bismuth magnesium telluride Bi4MgTe7 (P-3m1); HSE06+D3; calculated direct gap Eg^dir: 0.77 eV; calculated Eg^SOC: 0.15 eV; ρ: 7.80 g/cm³; ΔE vs. competing phases: 4 meV/atom
CrMg7Li8Rb8O16 (P1); HSE06; calculated band gap Eg: 2.50 eV
vanadium molybdenum carbide VMoC (P3m1), no spin; r2SCAN; ρ: 7.58 g/cm³; atomisation energy per atom: 6.33 eV per atom; total density of states (TDOS) at EF: 0.518 per eV per atom
SmVO4 (I41/amd), (100) surface; r2SCAN; H adsorption energy at an anion site: 0.25 eV